Computed values

Compound & System & Theory & Remark & Result \\
\hline
aqueous-phase Si–O bond scission by H$_{3}$PO$_{4}$ + H$_{3}$O⁺ in the SiO$_{2}$ model cluster Si(OSiH$_{3}$)$_{2}$F-OSiH$_{3}$ & 3 further explicit waters, etchant at 1 mol/L, its parts already together, associative path & ωB97M-V/C-PCM//B3LYP-D4 & this method missed its lab check; in ωB97M-V/SMD it lies below a neighboring minimum, so is no barrier from that side & ΔG of TS2 vs. separated reactants (H transfer, 25 °C) 57.5 kJ/mol \\
aqueous cleavage of the Si-O bond of Si(OH)3-OPO(OH)2 (a cluster model of phosphosilicate glass) by water (helped by H3PO4) & 3 further explicit waters, etchant at 1 mol/L, associative path & ωB97M-V/C-PCM//B3LYP-D4 & this method missed its lab check; in ωB97M-V/SMD it lies below a neighboring minimum, so is no barrier from that side & ΔG of TS2 vs. separated reactants (H transfer, 25 °C) 34.2 kJ/mol \\
wet-etch step in which aqueous HF cleaves the Si-H bond on silicon (modeled as the cluster SiH(SiH$_{3}$)$_{2}$-H) & 3 further explicit waters, etchant at 1 mol/L, associative path & LC-ωPBE-D3(BJ)/SMD//B3LYP-D4 & this method missed its lab check; in ωB97M-V/SMD it lies below a neighboring minimum, so is no barrier from that side & ΔG$_{TS2}$ (Si-H breaking + H transfer, T = 25 °C, relative to the free reactants) 83.6 kJ/mol \\
aqueous-phase Si-C bond scission by acidic hydrolysis (H$_{3}$O⁺) in the Si(OH)$_{3}$-CH$_{2}$SiH$_{3}$ cluster model of SiC or SiCO & 2 further explicit waters, etchant at 1 mol/L, dissociative path & LC-ωPBE-D3(BJ)/SMD//B3LYP-D4 & this method missed its lab check; no saddle was found, so a constrained structure stands in for it; probably too high, as the hydronium must stay beside the bond & Gibbs energy of the second transition state relative to the separated reactants (Si-C breaks, 25 °C) 144.8 kJ/mol \\